Crystal  Symmetry  Case  Method  Remark  Result
amorphous Al2O3 with 7.2 OH per nm²  -  reaction O-H* + GeH4 → O-GeH3* + H2, 1.11 nm² cell  r2SCAN+rVV10  one patch of a glass that a learned potential made; other bonds change too; the slab has a lower form  d_Ge-O (new bond, product state) 1.79 angstrom
RhBi2  P21/c  r2SCAN structure, axes b < a < c  PBEsol  -  resistivity × mean free path (constant MFP, based on direction-averaged conductivity) 48.1 ×10⁻¹⁶ Ω m²
extra Sb atom in organosilicate low-k glass (SiCOH) with one methyl group bonded to each Si  -  charge 0, mean over cells' lowest sites  DD-PBE0 on r2SCAN geometries  not checked against measurements; the glass is a bond-switching model  insertion energy relative to an isolated Sb atom -0.11 eV
HF2⁻-mediated Si–N bond scission in aqueous solution at a SiF-NH vertex of the Si4(NH)6 cage (silicon nitride cluster model, H on the other vertices)  -  3 further explicit waters, etchant at 1 mol/L, associative path  ωB97M-V/SMD//B3LYP-D4  this method missed its lab check; the change with temperature is unreliable; ωB97M-V's Si-N barriers are far below those from measured etch rates  activation free energy at 80 °C (largest rise from the reactants or any earlier minimum) 45.8 kJ mol⁻¹; log₁₀(k_TST/s⁻¹) per bond (80 °C, [etchant] = 1 M) 6.1
hydroxyl-covered monoclinic HfO2(-111) with OH densities of 2.3 nm⁻² (terminal) and 2.3 nm⁻² (bridging)  -  surface O atom (bonded to 3 Hf, and to Hf of the adsorbate; 1.3 Å below the adsorbate-free surface's top heavy atom) beside reacted HfCl4 (split into Cl3Hf (on Hf and O) and Cl (on Hf)), coverage 0.76 per nm²  r2SCAN+rVV10  other products may be lower  distance from O to its nearest bonded Hf neighbour 2.25 angstrom; length of the longest oxygen–hafnium bond 2.30 angstrom; O–Hf bond length to the adsorbate 2.13 angstrom
amorphous InGaZnO4 with a low mass density of 4.75 g cm⁻³  -  O atom (bonded to 1 In, 1 Ga and 1 Zn at 1.84 to 2.14 Å), defect-free, quenched sample 1  LAK on r2SCAN geometries  such values missed their lab check; a learned potential made the glass  oxygen-17 quadrupolar coupling C_Q 3.92 MHz
anatase TiO2  -  substitutional iridium on the titanium site  G0W0@r2SCAN + r2SCAN relaxation energies  spin-orbit coupling matters here, and is left out; less sure for a partly filled d or f shell; the host's gap is unsure; a doubtful quasiparticle; not converged with the cell's size; not checked against measurements  acceptor ionization energy (0/1-) 2.58 eV
CH3CCH adsorbed on Al-terminated θ-CuAl2(001)  -  -  RPBE//rev-vdW-DF2  the same calculation in rev-vdW-DF2 missed its lab check on binding energies  harmonic Gibbs free energy of adsorption at 10 Pa and 200 °C -0.31 eV; harmonic Gibbs free energy of adsorption at 10 Pa and 300 °C -0.06 eV; harmonic Gibbs free energy of adsorption at 10 Pa and 400 °C 0.20 eV
sinoite (Si2ON2)  -  substitutional chromium on the silicon site, with the pure elements as reservoirs  HSE06  a hybrid suits this metal reservoir poorly; not checked against measurements  defect formation energy ΔH_D,q (q = -4, E_F = E_V) 24.43 eV
(110) CuCl surface  -  ligand transfer Cl* + Hacac → acac* + HCl, which hands acac to a top Cu atom (originally bonded to 3 Cl), 1.60 nm² cell  rev-vdW-DF2//r2SCAN+rVV10  not checked against measurements; the product has a lower form; the whole slab distorted, so it may not be the real surface  energy of the separated products relative to the separated reactants 1.10 eV; energy to desorb the gaseous product 0.36 eV
α-cristobalite SiO2(101) surface with 4.9 single silanol groups per nm²  -  Hf atom (in C9H17HfN2O3; bonded to 2 N and 5 C, and to O of the surface) of the adsorbed product of the step O-Hf(C5H5)(NMe2)2* + O3 → O-Hf(C5H5)(NMe2)(NMeCH2-OOOH)* (earlier: HfCp(NMe2)3 binds at O-H and loses NMe2 as HNMe2), coverage 0.61 per nm²  r2SCAN on r2SCAN+rVV10 geometries  the product may have lower forms  ground-state QTAIM charge of Hf 2.37 e; Bader charge of Hf with the core hole (hole charge included) 2.35 e; Bader electrons gained by the adsorbate upon core-hole creation (overestimates the charge transfer) 0.21
hexagonal MoTe2  -  substitutional selenium on the tellurium site, with the pure elements as reservoirs  rev-vdW-DF2 with HSE06 band edges  not checked against measurements  ΔH_f (E_F = E_VBM + E_g/2) -0.54 eV; ground-state defect charge for E_F − E_V = E_g/2 0.00 e
diamond cubic Si  Fd-3m  nitrogen interstitial defect, net spin 0 μB at charge +1 and 1 μB at charge 0  r2SCAN  other motions may carry the capture; the carrier changes its orbital on the way; such barriers missed their lab check, and real ones can be far lower  activation barrier for capture of an electron at charge +1, Marcus model 0.39 eV
amorphous 1:1:2 indium-gallium-zinc oxide  -  Ga atom (bonded to 4 O; 3.80 Å from the defect) at an O vacancy holding two H (charge +2; as one H on metal and a hydroxyl; the missing O was bonded to 1 In and 3 Zn; nearest metals Zn at 2.0 Å, Zn at 2.0 Å, In at 2.1 Å, Zn at 2.4 Å and Zn at 3.6 Å)  r2SCAN  not checked against measurements; a learned potential made the glass; without the cell's charged background, about 0.2 eV higher per unit of positive charge; with the core hole its sign may differ  initial-state ΔBE(Ga 1s) vs. the Ga mean in the defect-free film -0.21 eV; Ga 1s binding energy shift without final-state effects, relative to the same atom in the absence of the defect 0.07 eV
Ge-substituted Hf0.5Zr0.5O2 (monoclinic, P21/c) with a Ge cation fraction of 6.25%  -  clamped to the polar phase's (001) plane at -3% biaxial strain, in its own lowest orientation, one quasi-random Hf15Zr15Ge2O64 cell  PBEsol  not checked against measurements  relative energy (polar Pca2_1 film = 0) -58.2 meV per formula unit
electron-attachment-induced cleavage of vapor-phase GeH3(SiH3) into neutral GeH2(SiH3) and the atomic hydrogen anion  -  -  r2SCAN-D4//ωB97X-D3(BJ)  not checked against measurements  thermochemical reaction threshold ΔE(0 K) 2.67 eV
free pair of neutral sodium and rubidium atoms  -  lowest electronic state found, relative to the separate atoms  scalar-relativistic PBE0  not checked against measurements  pair potential V(r) at r = 1.1 Å 56.50 eV; pair potential V(r) at r = 1.2 Å 40.22 eV; pair potential V(r) at r = 1.3 Å 28.58 eV; pair potential V(r) at r = 1.4 Å 20.22 eV; pair potential V(r) at r = 1.5 Å 14.26 eV; pair potential V(r) at r = 1.6 Å 10.07 eV
RP-phase Ba3Zr2O7  -  (001) film at +2% biaxial strain, space group Cmcm, the ideal Ruddlesden-Popper cell's axes a ≤ b, single domain at 0 K and fixed strain  r2SCAN+rVV10 with PBEsol's Born charges and ε∞  not checked against measurements  smallest principal static dielectric constant ε_s,min 21.4; second-largest eigenvalue of the total (electronic + ionic) dielectric tensor 77.7; static dielectric constant ε_s (largest principal component) 84.9
amorphous-phase Ga2O3  -  O atom (bonded to 3 Ga at 1.88 to 1.90 Å) (the 3rd highest in coupling of 3 such), defect-free, quenched sample 1  HSE06 on r2SCAN geometries  such values missed their lab check; a learned potential made the glass; the sign means little, as η is near 1  oxygen-17 quadrupolar coupling C_Q -3.45 MHz
reaction Ir(EtCp)(chd)* → Ir(EtCp)* + chd* on Ir(211)  -  chd: 1,3-cyclohexadiene  optB88-vdW//rev-vdW-DF2  this method puts whole depositions too far uphill  energy of reaction with all species adsorbed separately -1.55 eV
amorphous 1:3:2 indium-gallium-zinc oxide  -  O atom (bonded to 1 In and 2 Ga; 3.92 Å from the defect) at interstitial H (charge +1; as a hydroxyl; nearest metals Zn at 2.2 Å, Zn at 2.4 Å, Ga at 2.4 Å, Zn at 2.5 Å and Zn at 2.5 Å)  LAK on r2SCAN geometries  such values missed their lab check; a learned potential made the glass  oxygen-17 quadrupolar coupling C_Q 4.92 MHz
an extra O atom in amorphous MoN  -  in one cell, at the most stable site, with nearby atoms Mo 2.07, Mo 2.07, Mo 2.15, Mo 2.22 Å away  r2SCAN  a learned potential made the glass  frequency of the lowest of three localized O vibrations with the host held fixed 389 cm^-1; second-highest of the three vibrational frequencies of O in the frozen host 489 cm^-1; O vibrational frequency (frozen host, highest of three modes) 513 cm^-1
the gas-phase dissociative ionization e⁻ + IrO2I → IrOI + O⁺ + 2 e⁻  -  -  r2SCAN-D4//ωB97X-D3(BJ)  not checked against measurements; includes a large, rough spin-orbit shift; a ground state's spin is unsure  thermochemical reaction threshold ΔE(0 K) 19.22 eV
Nb5Te4  I4/m  r2SCAN structure  HSE06 + Boltzmann transport with a constant mean free path  not checked against measurements  orbital contribution to the transverse MR ratio (3-axis avg., B·λ = 100 T·nm) 1.5 %; orbital contribution to the transverse MR ratio (3-axis avg., B·λ = 1000 T·nm) 53 %; orbital magnetoresistance with field parallel to current (average of three axes, B times mean free path = 100 T nm) 0.90 %; orbital magnetoresistance with field parallel to current (average of three axes, B times mean free path = 1000 T nm) 21 %
interstitial O in amorphous In-Zn-O with an In/Zn atomic ratio of 1/2  -  Fermi level at the conduction band minimum, against ½O2  HSE06  a learned potential made the glass; not checked against measurements, and a related check on crystals missed  SD of E_form over sites (charge state 0) 0.20 eV; SD of E_form over sites (charge state -2) 0.44 eV
CH3(ads) → CH2(ads) + H(ads) on hexagonal MoSi2(10-11) (Si termination)  -  -  rev-vdW-DF2  not checked against measurements  energy of reaction with all species adsorbed separately -0.04 eV
Cu adatom on free-standing 1L 1H-MoS2 with a V_Mo + 3V_S defect complex of adjacent sites, cut from the upper face  -  where it lands from above  r2SCAN+rVV10  -  Cu Bader charge 0.38 e; atomic moment of copper by Hirshfeld analysis 0.04 μB; total spin magnetic moment 1 μB; shortest Cu–S distance d_min 2.16 angstrom; shortest Cu–Mo distance d_min 2.76 angstrom
dissociation of gaseous MoCl(OH) into MoCl and OH  -  -  r2SCAN-D4//ωB97X-D3(BJ)  not checked against measurements  BDE(0 K) 4.00 eV
aqueous cleavage of the Ge-Ge bond of GeH2(GeH3)-GeH3 (a cluster model of germanium) by F⁻ with NH4⁺  -  3 further explicit waters, etchant at 1 mol/L, its parts already together, an alternative to the lowest path found, direct path with no adduct  ωB97M-V/C-PCM//B3LYP-D4  this method missed its lab check; rough, as a constrained structure stands in for a saddle; ωB97M-V's barriers for Ge and SiGe are far above those from measured etch rates  activation free energy at 25 °C (largest rise from the reactants or any earlier minimum) 161.5 kJ mol⁻¹
electron-attachment-induced cleavage of vapor-phase HfI2 into neutral HfI and the atomic iodine anion  -  -  ωB97M-V//ωB97X-D3(BJ)  not checked against measurements; spin-contaminated  thermochemical reaction threshold ΔE(0 K) 0.80 eV
Al on In's site near the interface of amorphous Al2O3 on amorphous In3GaZn2O8  -  0.1 Å into the amorphous Al2O3 from interface 1  TASK  one site in one model; one charge is only metastable; the glass itself may hold the carrier; the same calculation in HSE06 missed its lab check  Fermi level above the amorphous In3GaZn2O8 VBM at which charge states +2 and +1 have equal formation energy -0.20 eV; Fermi level above the amorphous In3GaZn2O8 VBM at which charge states +2 and 0 have equal formation energy -0.23 eV; Fermi level above the amorphous In3GaZn2O8 VBM at which charge states +1 and 0 have equal formation energy -0.26 eV
gas-phase reaction SiCl3(acac) → SiCl3 + acac  -  acac: acetylacetonato  a collision-limit estimate on ωB97M-V//PBE0-D3(BJ)  not checked against measurements  log10 of the upper-bound first-order rate constant (s⁻¹) in the high-pressure limit at 200 °C -24.4; log10 of the upper-bound first-order rate constant (s⁻¹) in the high-pressure limit at 300 °C -16.5; log10 of the upper-bound first-order rate constant (s⁻¹) in the high-pressure limit at 400 °C -11.0